Computed values

hafnium zirconate (HfZrO4) in Pc, no. 7, vacancy–vacancy defect pair (Vac_Zr–Vac_O), polar orthorhombic phase, Hf and Zr in alternate (001) planes, charge -1, spin 1/2, on the O site with 1 Hf and 2 Zr at a mean 2.11 Å, about C1 symmetry, nucleus: Hf with 7 O at 2.09 to 2.23 Å, 2.09 Å from the atom with the most spin
functional: PBEsol on HSE06 geometries
remark: this charge is never the stable one; the isotropic part lacks core polarization
Hf-177 isotropic HFCC: -14.0 MHz
axial hyperfine constant b of hafnium-177 with A∥ = a + 2b: -0.62 MHz

m-hafnium(IV) oxide, vacancy–vacancy defect pair (Vac_O–Vac_O), charge -1, spin 1/2, on the O site with 4 Hf at a mean 2.20 Å and the O site with 4 Hf at a mean 2.20 Å, about Ci symmetry, nucleus: Hf with 7 O at 2.02 to 2.25 Å, 3.91 Å from the atom with the most spin, mean of 2 alike
functional: HSE06 hybrid DFT
remark: hardly checked against measurements for such a metal; the orbital term is left out, and may be large; the isotropic part lacks core polarization
Hf-177 isotropic HFCC: 3.81 MHz
axial hyperfine constant b of hafnium-177 with A∥ = a + 2b: 0.14 MHz